Calculated properties

Compound; Symmetry; Theory; Calculated band gap [eV]
tetragonal TaSbO5; #107; LDA; 1.65